Formula	Case	Method	Remark	Result
surface reaction HCOOH_ads → HCO_ads + OH_ads over Mo(321)	-	rev-vdW-DF2	-	length of the breaking C-O bond in the transition state 1.73 Å; absolute value of the transition-state imaginary frequency, frozen slab 285 1/cm; q_ads(TS), net Bader charge -1.07 e; zero-point energy correction to the forward activation energy -0.07 eV
gaseous InMe2(O2CH)	name: (formato)dimethylindium	B2GP-PLYP-D3(BJ)//ωB97X-D3(BJ)	not checked against measurements	vertical ionization potential 9.79 eV; adiabatic ionization energy (AIE) 8.80 eV; adiabatic electron affinity (rearranged anion) 0.35 eV; vertical photodetachment energy of the anion in its rearranged form 1.81 eV
amorphous Si3N4 surface with 4.3 F/nm² and 4.3 NH/nm²	etch step (*N)2SiF2 + CH3F(g) → (*N)SiF3 + *N(CH3) (CH3F breaking the Si-N back bond; once the site has reacted with 1 HF), at the Si that starts bonded to F at 1.58, F at 1.58, N at 1.72 and N at 1.74 Å, whose 1.72 Å bond breaks, 1.16 nm² cell	transition-state theory on r²SCAN+rVV10	this method missed its lab check on barriers; its edge-sharing tetrahedra may be unusually reactive; one patch of a glass that a learned potential made; one site of one small amorphous model; the surface is metastable, as it has a lower form	log10 reaction rate (s⁻¹ per free site, from gas, 1 Torr, 25 °C) -37.8; log10 reaction rate (s⁻¹ per free site, from gas, 1 Torr, 250 °C) -20.7; log10 reaction rate (s⁻¹ per free site, from gas, 1 Torr, 600 °C) -11.3; log10 k (k in s⁻¹, reaction from the adsorbed state, 25 °C) -34.4; log10 k (k in s⁻¹, reaction from the adsorbed state, 250 °C) -14.9; log10 k (k in s⁻¹, reaction from the adsorbed state, 600 °C) -4.5
Al,W-codoped polar orthorhombic Hf0.5Zr0.5O2 (Pca2₁) with 12.5% Al and 6.25% W on the cation sites	stress-free, one quasi-random Hf13Zr13Al4W2O64 cell, single domain, axis 1 the long one and 3 along the polarization as counted from fluorite	PBEsol	not checked against measurements	second-order elastic constant C11 226 GPa; second-order elastic constant C22 332 GPa; second-order elastic constant C33 342 GPa; second-order elastic constant C23 107 GPa; second-order elastic constant C13 57 GPa; second-order elastic constant C12 85 GPa
reaction AlH2(Me-amd)* → AlH(Me-amd)* + H* on Ru(0001)	Me-amd: N,N'-dimethylacetamidinate	harmonic transition-state theory on RPBE//rev-vdW-DF2	-	log10 k_fwd (s⁻¹) at 200 °C 12.8; log10 k_fwd (s⁻¹) at 300 °C 12.9; log10 k_fwd (s⁻¹) at 400 °C 12.9; log10(k_rev/s⁻¹) at 300 °C, per site at unit coverages 13.1; log10 of the reaction probability per gas-surface collision at 300 °C 0.0
gas-phase reaction Rh(acac)3 → Rh(acac)2(CH3) + CH3C(O)CHCO	acac: acetylacetonate	ωB97M-V//PBE0-D3(BJ)	this method missed its lab check on main-group barriers; a bond opens before this saddle, over an unknown barrier	ΔH‡(298 K), single step 242.2 kJ/mol
second transition state for Ge–Si bond breaking in SiGe etching by liquid water (cluster model GeH(SiH3)F-SiH3)	3 further explicit waters, in pure water, associative path; at this point: Ge-Si breaks and H transfer	ωB97M-V/SMD//B3LYP-D4	-	WBI of the Ge–Si bond to the leaving group 0.10; charge of the central Ge in Knizia's intrinsic atomic orbital scheme 1.03 e; IAO atomic charge on the departing Si atom -0.27 e
α-cristobalite SiO2(101) with 4.9 single silanols per nm²	ordered monolayer of the silanetriol C12H28O3Si (O-H* + R-Si(OH)3 → O-Si(OH)2R* + H2O, R = dodecyl), 2.45 molecules per nm², 1 per cell	rev-vdW-DF2	this kind of calculation missed its lab check; the silanes aren't cross-linked	coating thickness t (highest atom of the surface before coating to highest atom of the monolayer, H ignored) 8.5 Å
the aqueous reaction CH3C(O)OOH + Ge(OH)2(SiH3)2 → CH3COOH + Ge(OH)2(SiH3)(OSiH3)	undissociated molecules at 1 mol/L in pure water, no explicit solvent	PBE0-D3(BJ)/SMD//B3LYP-D4	checked against only a few measurements	free-energy change ΔG from reactants to products at 25 °C -435.8 kJ/mol
bare (0001) surface of α-Al2O3	band of the C-H stretch of CH3 bonded to N (the 2nd highest in wavenumber of 3 such; 2 modes per cell) at the reacting site after the step SiMe3(NMe2) → SiMe3* + NMe2*, 1.4 nm² cell	rev-vdW-DF2	such values missed their lab check in r2SCAN+rVV10; the product may have lower forms	intensity-weighted band centre (harmonic) 2844 1/cm
gas-phase dissociation CH2FCF2⁺ → CH2=CF2 + F⁺	parent molecule: 1,1,2-trifluoroethyl radical	ωB97M-V//ωB97X-D3(BJ)	not checked against measurements	ΔE of dissociation at 0 K 11.19 eV
substrate-free ultrathin film of anatase-type TiO2 (parent space group I41/amd, (101) orientation, 4 cation layers)	bare	r²SCAN+rVV10	not checked against measurements	mean Bader charge of the cations in cation layer 1, counted inward from the surface and averaged over the two faces 2.30 e; mean Bader charge of the cations in cation layer 2, counted inward from the surface and averaged over the two faces 2.35 e